Calculated properties

Within HSE06, a Cr substitutional on Si in beta-trisilicon tetranitride (charge -1, spin 3/2, about Cs symmetry, nucleus: N with 2 Si at 1.68 Å and 1 Cr at 1.89 Å, 1.89 Å from the atom with the most spin) is found to have a principal ¹⁴N hyperfine value (smallest in size) of -2.99 MHz, a principal ¹⁴N hyperfine value (middle in size) of -4.78 MHz, a principal ¹⁴N hyperfine value (largest in size) of -5.66 MHz and a core-polarization part of the isotropic ¹⁴N hyperfine coupling of -0.03 MHz.